InGaZnO₄ in the amorphous state, Zn atom (neighbours O at 1.94, 2.00, 2.03 and 2.09 Å; H at 1.72 Å; nearest metal Zn at 2.85 Å; 1.72 Å from the defect) at interstitial H (charge 0; as H on metal; nearest metals Zn at 1.7 Å, In at 2.1 Å, In at 2.7 Å, In at 3.1 Å and Ga at 3.3 Å) | HSE06 on r2SCAN geometries (remark: a learned potential made the glass; the structure isn't a minimum in HSE06; the isotropic part lacks core polarization; this form is never the stable one in HSE06) | contact hyperfine coupling to the Zn-67 nucleus -33.9 MHz | smallest-magnitude ⁶⁷Zn A-tensor principal component -20.4 MHz | ⁶⁷Zn HFC tensor principal value of intermediate magnitude -33.5 MHz | zinc-67 principal hyperfine parameter A of largest magnitude -47.8 MHz